Computed values

Compound & Symmetry & Functional & Result \\
\hline
CsK2Ag2Cl7 & I4/mmm & r²SCAN+rVV10 & chlorine 3p occupation number per atom 5.6; centre of gravity of the occupied Cl 3p states with respect to the Fermi energy -2.27 eV \\
Zr$_{3}$NbCu$_{2}$ & P4/mmm, no. 123 & r2SCAN & zirconium 4d occupation number per atom 3.2; centre of gravity of the occupied Zr 4d states with respect to the Fermi energy -1.80 eV; niobium 4d occupation number per atom 4.4; centre of gravity of the occupied Nb 4d states with respect to the Fermi energy -1.46 eV; copper 3d occupation number per atom 9.6; centre of gravity of the occupied Cu 3d states with respect to the Fermi energy -3.35 eV \\
YCrMnSi$_{2}$ & I$\bar{4}$m2, no. 119 & r2SCAN & silicon 3p occupation number per atom 3.2; centre of gravity of the occupied Si 3p states with respect to the Fermi energy -3.51 eV \\
Ni5SnSb & P4/mmm & r2SCAN & nickel 3d occupation number per atom 9.0; centre of gravity of the occupied Ni 3d states with respect to the Fermi energy -1.99 eV; tin 5s occupation number per atom 1.4; centre of gravity of the occupied Sn 5s states with respect to the Fermi energy -8.98 eV; tin 5p occupation number per atom 3.1; centre of gravity of the occupied Sn 5p states with respect to the Fermi energy -4.66 eV \\